Simulation summary

[HSEsol] MoTe2, sheet, two layers, turned 180°, Te over Te: computed minimum direct band gap = 1.654 eV
[r2SCAN+D3(BJ)] BiSbSe3, sheet: computed minimum direct band gap = 1.284 eV
[HSE] BiSbSeTe2, sheet, bilayer, 180° twist, Te on top of Se: computed minimum direct band gap = 0.808 eV
[HSE] GaSe, sheet, bilayer, parallel stacking, Se over Se: computed minimum direct band gap = 2.722 eV